Calculated properties

Formula & System & Theory & Remark & Hirshfeld spin population on the carbonyl ligand & Hirshfeld spin (n$_α$ − n$_β$) on the aqua ligand \\
\hline
gaseous CoCp(CO)(OH2) & name: aqua(carbonyl)(cyclopentadienyl)cobalt & ωB97X-D3(BJ) & a ground state's spin is unsure & -0.07 & 0.05 \\